{"compound": "beta-silicon nitride", "system": "(0001) surface, d_slab = 4.4 Å", "method": "PBE0@PBE", "ionisation energy [eV]": 7.14}
{"compound": "trigonal Ga5InN6", "space_group": "P31m", "system": "(10-10) surface, d_slab = 9.7 Å", "method": "HSE06@PBE", "ionisation energy [eV]": 6.78}
{"compound": "triclinic IO3", "space_group": "P-1", "system": "two-dimensional structure, 1-layer slab", "method": "PBE+D3(BJ)", "ionisation energy [eV]": 8.05}
{"compound": "zinc(II) selenide", "system": "thin (10-10)-oriented layer, ca. 10 Å thick, outermost selenium exchanged for oxygen", "method": "PBEsol", "ionisation energy [eV]": 5.45}